With r2SCAN, we obtain for Ni2RhCu [P4/mmm] a G-modulus of 97 GPa and a Young's modulus of 252 GPa.
With r²SCAN+rVV10, we obtain for KGe30MoTe8Se24 [Cm] a G-modulus of 21 GPa and a Young's modulus of 53 GPa.
With r²SCAN+rVV10, we obtain for CsY3S4 [R-3m] a G-modulus of 36 GPa and a Young's modulus of 92 GPa.
Calculations on NaRu4Si4Sr2Y [P4/mmm, No. 123] with r2SCAN yield a G-modulus of 36 GPa and a Young's modulus of 85 GPa.
With r2SCAN, we obtain for CoSn [P6_3/mmc, No. 194] a G-modulus of 58 GPa and a Young's modulus of 148 GPa.
Calculations on Cu9GaMg2Sn4Te16 [P-4, No. 81] with r2SCAN yield a G-modulus of 21 GPa and a Young's modulus of 54 GPa.
Calculations on LiMnO10Sb3 [P4_2nm, No. 102] with r²SCAN+U yield a G-modulus of 101 GPa and a Young's modulus of 256 GPa.
Calculations on BeO14Pb4Si4Zn [P-4, No. 81] with r2SCAN yield a G-modulus of 43 GPa and a Young's modulus of 112 GPa.
With r²SCAN+U, we obtain for CoGe2O6 [P42/mnm] a G-modulus of 137 GPa and a Young's modulus of 348 GPa.
With r²SCAN+rVV10, we obtain for Be3MgTe4 [P-4m2, No. 115] a G-modulus of 29 GPa and a Young's modulus of 75 GPa.
With r2SCAN, we obtain for BPd2Pt [Pnma, No. 62] a G-modulus of 36 GPa and a Young's modulus of 102 GPa.
Calculations on Mo2GaB2 [Cmmm] with r2SCAN yield a G-modulus of 92 GPa and a Young's modulus of 247 GPa.
With r2SCAN, we obtain for MgPdTeO6 [P-31c] a G-modulus of 73 GPa and a Young's modulus of 186 GPa.
With r2SCAN, we obtain for CaLuS6ScZr [C2, No. 5] a G-modulus of 32 GPa and a Young's modulus of 77 GPa.
Calculations on Ge2Pa3Si9Y3 [Pmma, No. 51] with r2SCAN yield a G-modulus of 54 GPa and a Young's modulus of 140 GPa.
With r²SCAN+rVV10, we obtain for ordered GaSb0.5As0.5 [Pna2_1, No. 33] a G-modulus of 40 GPa and a Young's modulus of 100 GPa.
With r²SCAN+rVV10, we obtain for As4Mg9Te5Zn2 [R-3m, No. 166] a G-modulus of 31 GPa.
With r2SCAN, we obtain for GeInN3Zn [P2_1, No. 4] a G-modulus of 80 GPa and a Young's modulus of 206 GPa.
With r²SCAN+rVV10, we obtain for GaHO2 [R3m, No. 160] a G-modulus of 49 GPa and a Young's modulus of 130 GPa.
With r2SCAN, we obtain for As8Au2CuLa4 [C2, No. 5] a G-modulus of 33 GPa and a Young's modulus of 86 GPa.
With r2SCAN, we obtain for Ir7Ta [P4/mmm, No. 123] a G-modulus of 230 GPa and a Young's modulus of 569 GPa.
With r²SCAN+rVV10, we obtain for orthorhombic Br3CsPb [Pnma, No. 62] a G-modulus of 7 GPa and a Young's modulus of 19 GPa. In experiments on it, the Young's modulus is 15.8 GPa.
Calculations on Mn5Ge3 [P63/mcm] with r2SCAN yield a G-modulus of 61 GPa and a Young's modulus of 153 GPa.
With r2SCAN, we obtain for Ta2O5 [Pnma] a G-modulus of 49 GPa and a Young's modulus of 119 GPa. Experimentally, Ta2O5 (phase not stated) has a shear modulus of 58 GPa (effective C44 of textured sputtered film, surface acoustic waves) and a Young's modulus of 144 GPa (film, dual ion beam sputtered, after annealing).
Calculations on K2MgSiS4 [I-42m] with r²SCAN+rVV10 yield a G-modulus of 19 GPa and a Young's modulus of 48 GPa.
Calculations on AgGa2LiO4 [P6_3/mmc, No. 194] with r2SCAN yield a G-modulus of 56 GPa and a Young's modulus of 149 GPa.
With r2SCAN, we obtain for Gd3NTe3 [Pnma] a G-modulus of 23 GPa and a Young's modulus of 60 GPa.
Calculations on Ca2AlV2O9 [P21/m] with r²SCAN+U yield a G-modulus of 37 GPa and a Young's modulus of 96 GPa.
Calculations on ordered W0.5Mo0.5O3 [P3, No. 143] with r²SCAN+U yield a G-modulus of 41 GPa and a Young's modulus of 111 GPa.
With r2SCAN, we obtain for B2O9W2 [R-3c, No. 167] a G-modulus of 29 GPa and a Young's modulus of 65 GPa.
Calculations on NbO4Sc [C2/m, No. 12] with PBEsol yield a G-modulus of 52 GPa and a Young's modulus of 140 GPa.
Calculations on NbScSi2 [P2_1/m, No. 11] with r2SCAN yield a G-modulus of 94 GPa and a Young's modulus of 232 GPa.